CCSD(T)//PBE0-D3(BJ) gives the gas-phase reaction GeCl4(AsH3) → GeCl4 + AsH3 (remark: not checked against measurements; a ligand is only loosely held) a bond dissociation enthalpy at 298 K of 3.3 kJ/mol.
PBEsol (partly with r2SCAN force constants) + T-matrix and Boltzmann transport gives a S substitutional on N in wurtzite GaN (charge +1, no free-carrier scattering, 1e20 defects/cm³) (remark: the same calculation in r2SCAN missed its lab check on dopants that give free carriers; the defect's scattering is probably a little low) a mean phonon-defect scattering rate (1 THz) of 0.023 ns⁻¹, a mean phonon-defect scattering rate (1.5 THz) of 0.15 ns⁻¹, a mean phonon-defect scattering rate (2 THz) of 0.64 ns⁻¹, a mean phonon-defect scattering rate (3 THz) of 11 ns⁻¹, a mean phonon-defect scattering rate (4 THz) of 76 ns⁻¹ and a mean phonon-defect scattering rate (6 THz) of 37 ns⁻¹.
DD-RSH-CAM gives an Y substitutional on W in WO₃ (space group P2₁/c) a transition level above valence band (-1/-3) of 2.19 eV and a transition level below conduction band (-1/-3) of 1.68 eV.
transition-state theory on HSE06-D3(BJ)//r2SCAN+rVV10 predicts that the reaction O-H* + SiH3(NSi2H6) → O-SiH2(NSi2H6)* + H2 (first ligand exchange) on α-cristobalite SiO₂(101) with a single-silanol surface concentration of 4.9 × 10¹⁴ cm⁻² (1.63 nm² cell) (remark: r2SCAN+rVV10 missed its lab check on barriers) has a log10 of the rate constant of crossing the barrier in s⁻¹ (from the adsorbed state, 300 °C) of -0.9 and a log10 of the rate constant of crossing the barrier in s⁻¹ (from the adsorbed state, 400 °C) of 0.8.
HSE06-D3(BJ)//r2SCAN+rVV10 gives the etch step (*Ge)(*GeH)(*Si)Si(OH) + H2O(g) + H2O(g) → (*GeH)(*Si)Si(OH)2 + *GeH + H2O(g) (H2O breaking the Si-Ge back bond, with a second H2O as the proton's relay) on Si0.5Ge0.5(100), with OH on each dimer's Si and H on its Ge, on alternate sides of the row (at the Si that starts bonded to O at 1.66, Si at 2.36, Ge at 2.39 and Ge at 2.47 Å, whose 2.39 Å bond breaks, 1.22 nm² cell) (remark: r2SCAN+rVV10 missed its lab check on barriers; a higher saddle may lie on the way; a lower path may exist; one random arrangement of the alloy) an activation barrier (from the adsorbed state) of 1.89 eV, a transition-state energy (relative to the separated reactants) of 0.62 eV and a reverse barrier (from the adsorbed products) of 1.42 eV.
RPBE ΔSCF on r2SCAN+rVV10 geometries predicts that a C atom (in C5H5Ru; bonded to H, 2 C and Ru; one of 5 alike) of the adsorbed product of the step RuCp2 → Ru(C5H5)* + C5H5* on Ru(0001)-(2×2) with 0.25 ML of O in hcp sites (coverage 0.99 per nm²) (remark: not checked against measurements; the product may have lower forms) has a core-level C 1s binding-energy shift (relative to C bonded to H, 2 C and Ru in gaseous RuCp2, after adding the adsorbate-free surface's work function) of -0.47 eV.
r2SCAN+rVV10 gives HF/hydroxylated m-ZrO₂(-111), bridging OH density 4.5 nm⁻² (coverage 0.75 per nm², intact) (remark: at best metastable, as a reacted form is lower in r2SCAN+rVV10) a deformation energy of the surface of 0.52 eV, a deformation energy of the adsorbate of 0.54 eV, an interaction energy of the deformed adsorbate and surface of -2.05 eV, a nonlocal dispersion term of the adsorption energy of -0.11 eV, a zero-point energy change on adsorption of 0.05 eV and a highest harmonic wavenumber of the adsorbate of 1492 cm-1.
a collision-limit estimate on ωB97M(2)//PBE0-D3(BJ) with Lindemann falloff gives the gas-phase reaction Al(EtCp)(CH3)2 → Al(CH3)2 + EtCp (remark: not checked against measurements) a log10 of an upper bound on the rate constant in s⁻¹ (300 °C, in 100 Pa of N2) of -10.9.
RPBE on rescaled r2SCAN geometries gives a suspended (100)-oriented film, 0.66 nm in thickness, of CoSi (space group P2₁3) (12 atomic layers, both faces Co/Si-terminated and cut 1.32 Å above the next Co/Si layer, 300 K, current along the less conductive in-plane <100> axis) (remark: not checked against measurements; functionals differ widely on its moments) a ballistic conductance per width of 3.50 G₀/nm, a ballistic conductance per cross-sectional area of 0.405 ×10¹⁵ S/m², a ratio to the bulk's ballistic conductance per area of 5.38, a ratio to the bulk's conductivity (at the same constant relaxation time) of 6.37 and a share of the ballistic conductance in the majority spin channel of 83 %.
ωB97M-V/SMD//B3LYP-D4 with no outer waters predicts that the monoanion [MoOF(OH)₃]⁻ in water solution (distorted square pyramidal, doublet) has an intrinsic atomic orbital charge on Mo of 1.85 e, an intrinsic atomic orbital charge on the F ligand of -0.64 e, a mean intrinsic atomic orbital charge per hydroxide ligand of -0.51 e, an intrinsic atomic orbital charge on the oxo ligand of -0.67 e, an intrinsic atomic orbital charge on the most positive H of 0.389 e and a spin population on Mo of 0.97.
DFT-r2SCAN gives an In atom (with a share of the trapped electrons; neighbours O at 2.16, 2.17, 2.23 and 2.28 Å; nearest metal In at 2.88 Å; 1.66 Å from the defect) at an O vacancy (charge 0; the missing O was bonded to 3 In; nearest metals In at 1.7 Å, In at 1.8 Å, In at 2.2 Å, In at 3.2 Å and Ga at 3.6 Å) in amorphous phase of In-Ga-Zn-O with 3:1:1 cation stoichiometry (remark: not checked against measurements; a learned potential made the glass; with the core hole its sign may differ) an initial-state In 1s binding-energy shift (relative to its element's mean in the defect-free film) of 0.30 eV and an initial-state In 1s binding-energy shift (relative to the same atom without the defect) of 0.70 eV.
rev-vdW-DF2 predicts that Ni_3 supported on hydroxylated α-Al₂O₃ (0001) with 15.3 bridging OH/nm² (unreacted with the surface) (remark: the same calculation in r2SCAN+rVV10 missed its lab check; the flat form isn't level) has an energy of the heaped or upright form less the flat-lying form of -0.58 eV.
ωB97M-V//ωB97X-D3(BJ) predicts that the gas-phase ion-pair formation e⁻ + RuCp(SiH3)(CO)2 → Ru(SiH3)(CO)2⁺ (rearranged) + Cp⁻ + e⁻ (remark: not checked against measurements) has a thermochemical threshold energy at 0 K of 9.79 eV.
DFT (LDA) gives (Al, F) co-doped rutile TiO₂ with 1 Al replacing Ti and 1 F replacing O in 8 formula units (lowest arrangement found, (110) film at -2% biaxial strain, space group Cm, the ideal rutile cell's axes a ≤ b) (remark: not checked against measurements; the cell is polar, so this may be a frozen ferroelectric's response; undoped rutile TiO2 comes out much too soft; includes local shifts around the defects) an ionic polarization from formal charges of 11.5 μC/cm².
optB88-vdW//rev-vdW-DF2 predicts that the reaction ZrI2* → ZrI* + I* on Si-terminated ZrSi2(021) (axes c < a < b) (remark: the same calculation in rev-vdW-DF2 missed its lab check) has an activation barrier from the adsorbed reactant of 0.58 eV.
rev-vdW-DF2 predicts that cyclo[CH₂CH₂CHCHCH₂CHCHCH] adsorbed on the Al-terminated (001) surface of θ-CuAl₂ has a net Bader charge on the adsorbate of -2.05 e, a work function change on adsorption (one adsorbate per 1.46 nm²) of -0.20 eV and a highest harmonic wavenumber of the adsorbate of 2991 cm-1.